compound & space group & system & functional & remark & transverse orbital magnetoresistance Δρ/ρ (averaged over three axes, with field times mean free path at 100 T nm) [%] & transverse orbital magnetoresistance Δρ/ρ (averaged over three axes, with field times mean free path at 1000 T nm) [%] & longitudinal orbital magnetoresistance Δρ/ρ (averaged over three axes, with field times mean free path at 100 T nm) [%] & longitudinal orbital magnetoresistance Δρ/ρ (averaged over three axes, with field times mean free path at 1000 T nm) [%] \\
\hline
Pd3P & Pnma & r2SCAN structure, axes c < a < b & r2SCAN with spin–orbit coupling + Boltzmann transport with a constant mean free path & not checked against measurements & 2.7 & 57 & 0.81 & 15 \\
tetragonal LaRhSi$_{3}$ & No. 107 & relaxed using the r2SCAN functional & PBEsol + Boltzmann transport with a constant mean free path & not checked against measurements & 0.95 & 33 & 0.38 & 12 \\
orthorhombic YPd$_{2}$Ga & No. 62 & structure relaxed with r2SCAN, axes chosen so that a > b > c & r2SCAN + Boltzmann transport with a constant mean free path & not checked against measurements & 2.9 & 63 & 1.6 & 27 \\
rhombohedral Bi$_{2}$Ge$_{3}$Te$_{6}$ & No. 160 & relaxed using the r2SCAN functional & HSE06 + Boltzmann transport with a constant mean free path & not checked against measurements; without dispersion, so weakly bound layers or chains may lie too far apart; its Fermi surface is small, so slight doping could change this greatly; it has a gap, or nearly one, in some functional, so may be no metal; this method found a gap on its coarse mesh, which may be false & 5.7 & 160 & 1.9 & 26 \\
Sr2Pd & Pnma & r2SCAN structure, axes b < a < c & PBEsol + Boltzmann transport with a constant mean free path & not checked against measurements & 2.9 & 110 & 0.72 & 10 \\
tetragonal LaRh$_{2}$Ge$_{2}$ & No. 139 & relaxed using the r2SCAN functional & LAK + Boltzmann transport with a constant mean free path & not checked against measurements & 0.72 & 23 & 0.28 & 11 \\
hexagonal Lu$_{5}$In$_{3}$ & No. 193 & relaxed using the r2SCAN functional & LAK + Boltzmann transport with a constant mean free path & not checked against measurements; a lower, magnetic state may exist & 4.0 & 95 & 1.8 & 27 \\
Heusler LuNi$_{2}$Sn & - & relaxed using the r2SCAN functional & HSE06 + Boltzmann transport with a constant mean free path & not checked against measurements & 1.0 & 32 & 0.74 & 21 \\
orthorhombic CsHg$_{2}$ & No. 74 & r2SCAN-optimized geometry with lattice parameters a < b < c & HSE06 + Boltzmann transport with a constant mean free path & not checked against measurements & 2.5 & 51 & 1.5 & 26 \\
tetragonal BaCu$_{8}$P$_{4}$ & No. 87 & relaxed using the r2SCAN functional & PBEsol + Boltzmann transport with a constant mean free path & not checked against measurements & 2.4 & 50 & 1.4 & 23 \\
orthorhombic CaZn$_{2}$ & No. 74 & r2SCAN-optimized geometry with lattice parameters a < b < c & r2SCAN + Boltzmann transport with a constant mean free path & not checked against measurements & 2.7 & 57 & 1.7 & 25 \\
tetragonal LaAuBi$_{2}$ & No. 129 & relaxed using the r2SCAN functional & PBEsol + Boltzmann transport with a constant mean free path & not checked against measurements; without dispersion, so weakly bound layers or chains may lie too far apart & 3.6 & 93 & 1.7 & 26 \\